DFT results

Task: estimate the HSE06 on r2SCAN+rVV10 geometries result for Hf0.5Zr0.5O2:(La,W) in the polar Pca2₁ phase, on 12.5% and 6.25% of cation sites respectively (stress-free, one quasi-random Hf13Zr13La4W2O64 cell) (remark: not checked against measurements).
Answer: calculated band-gap energy (counting any defect levels) 3.90 eV

Task: estimate the HSE06 on r2SCAN+rVV10 geometries result for ZrO2 + 6.25 at.% Ga (cation basis), orthorhombic Pbca, antipolar, with 1.56% of O sites empty to balance the dopant charge (clamped to the polar phase's (111) plane at +1% biaxial strain, in its own lowest orientation, one quasi-random Zr30Ga2O63 cell) (remark: not checked against measurements).
Answer: calculated band-gap energy (counting any defect levels) 5.27 eV

Q: What does HSE06 on r2SCAN+rVV10 geometries give for tetragonal (P42/nmc) Hf0.5Zr0.5O2 with uncompensated O vacancies on 1.56% of the O sites (clamped to the polar phase's (001) plane at 0% biaxial strain, in its own lowest orientation, one quasi-random Hf16Zr16O63 cell) (remark: not checked against measurements)?
A: The calculated band-gap energy (counting any defect levels) is 2.30 eV.

Q: What does DFT-LDA give for layered hexagonal (held flat) AlN with Mg on 25% of the cation sites and Hf on 25% of the cation sites, with the dopants confined to every second basal plane (stress-free, Al24Mg12Hf12N48 cell) (remark: the same calculation in HSE06 missed its lab check)?
A: The calculated band-gap energy (counting any defect levels) is 1.67 eV.

Q: What does rev-vdW-DF2 with spin-orbit coupling give for rhombohedrally stacked bilayer WSi2N4 (AbBcBbA–BcCaCcB) (at -4% biaxial strain, sites lettered from the bottom, anions in capitals) (remark: not checked against measurements)?
A: The calculated band-gap energy is 2.34 eV.

Q: What does HSE06 on r2SCAN+rVV10 geometries give for polar orthorhombic (Pca21) Hf0.75Zr0.25O2 with Sc on 6.25% of the cation sites and compensating vacancies on 1.56% of the O sites (stress-free, one quasi-random Hf23Zr7Sc2O63 cell) (remark: not checked against measurements)?
A: The calculated band-gap energy (counting any defect levels) is 5.09 eV.

Task: estimate the DFT (PBEsol) result for perovskite PbTiO3 ((110) film at -2% biaxial strain, space group Pm) (remark: not checked against measurements).
Answer: calculated band-gap energy 1.68 eV

Q: What does HSE06 on r2SCAN+rVV10 geometries give for wurtzite AlN alloyed with Sr and Ge at 8.33% and 8.33% of the cation sites, respectively (stress-free, one quasi-random Al40Sr4Ge4N48 cell, lowest unconstrained path found for polarization reversal in 48 formula units)?
A: The calculated band-gap energy (at the transition state) is 3.30 eV.

Task: estimate the DFT (r2SCAN) result for AlN with dual cation substitution by Mg (8.33%) and Zr (8.33%) in the layered-hexagonal (h-BN-type) phase, layers held planar (clamped to the wurtzite phase's (0001) plane at +2% biaxial strain, one quasi-random Al40Mg4Zr4N48 cell) (remark: the same calculation in HSE06 missed its lab check).
Answer: calculated band-gap energy (counting any defect levels) 2.04 eV

Q: What does HSE06 on r2SCAN+rVV10 geometries give for O-doped wurtzite AlN with O on 6.25% of anion sites and charge-compensating vacancies on 2.08% of cation sites ((0001) film at 0% biaxial strain, Al47N45O3 cell, lowest unconstrained path found for polarization reversal in 48 formula units)?
A: The calculated band-gap energy (at the transition state) is 4.82 eV.

Q: What does HSE06 on r2SCAN+rVV10 geometries give for P21/c monoclinic HfO2 in which N occupies 3.12% and F occupies 3.12% of the anion sites (stress-free, Hf32O60N2F2 cell) (remark: not checked against measurements)?
A: The calculated band-gap energy (counting any defect levels) is 5.36 eV.

Q: What does HSE06 on r2SCAN+rVV10 geometries give for wurtzite GaN alloyed with Ca and Zr at 16.7% and 16.7% of the cation sites, respectively ((0001) film at +2% biaxial strain, one quasi-random Ga32Ca8Zr8N48 cell, lowest unconstrained path found for polarization reversal in 48 formula units)?
A: The calculated band-gap energy (at the transition state) is 2.32 eV.

Q: What does rev-vdW-DF2 give for a 5-layer stack of InSe in AbbA BccB CaaC BccB AbbA stacking (sites lettered from the bottom, anions in capitals) (remark: not checked against measurements)?
A: The calculated band-gap energy is 0.51 eV.

Q: What does HSE06 on r2SCAN+rVV10 geometries give for rock salt Al0.75Sc0.25N with Ca on 4.17% of the cation sites and O on 4.17% of the anion sites (stress-free, one quasi-random Al34Sc12Ca2N46O2 cell) (remark: this method missed its lab check)?
A: The calculated band-gap energy (counting any defect levels) is 2.97 eV.

Q: What does DFT-LDA give for zinc blende GaN with Nd on 25% of the cation sites (stress-free, one quasi-random Ga36Nd12N48 cell) (remark: the same calculation in HSE06 missed its lab check; 4f levels left out)?
A: The calculated band-gap energy (counting any defect levels) is 1.47 eV.

Task: estimate the hybrid DFT (HSE06) result for Hf0.5Zr0.5O2:(Y,P) in the polar Pca2₁ phase, on 3.12% and 3.12% of cation sites respectively (stress-free, one quasi-random Hf15Zr15YPO64 cell) (remark: not checked against measurements).
Answer: calculated band-gap energy (counting any defect levels) 5.53 eV